DFT results

cubic Fe₈CrV₇Sb₈ (F4̄3m) / r²SCAN / ΔHf -0.09 eV atom⁻¹
tetragonal Tc₂Re₃Mo₃Zr₄ (P4/mmm) / r²SCAN / ΔHf -0.23 eV atom⁻¹
FeTiO3 (P-1) / r2SCAN+U / ΔHf -2.59 eV atom⁻¹ [measured: FeTiO3 (R-3): formation enthalpy -295.55 kcal/mol (298 K)]
monoclinic HoGeF₇ (P2₁/c) / r2SCAN0 / ΔHf -3.61 eV atom⁻¹